Computed values

formula & system & method & isotropic hyperfine parameter A_iso of ¹⁴N [MHz] & nitrogen-14 anisotropic hyperfine parameter (A∥ − a)/2 [MHz] & CQ(¹⁴N) [MHz] & atomic spin population (Voronoi partitioning) [electrons] \\
\hline
beta-silicon nitride & vacancy–Ge defect pair (V_Si–Ge_Si), charge -1, spin 1/2, about C1 symmetry, nucleus: N with 2 Si at 1.63 Å, 3.17 Å from the atom with the most spin & DD-PBE0 on HSE06 geometries & 6.27 & 1.36 & 0.89 & 0.026 \\